First-principles data

Task: estimate the PBEsol result for B substituting for C in Ti2GaC [R3m] (1 in 7).
Answer: N(E) within ~0.4 eV of EF 0.464 states/eV per atom

Q: What does optPBE-vdW give for the La_Sc defect (8-fold site) in Sc4IrPt2Zn [R-3m] (on 1 of 16 sublattice sites)?
A: The N(E) within ~0.4 eV of EF is 0.656 states/eV per atom.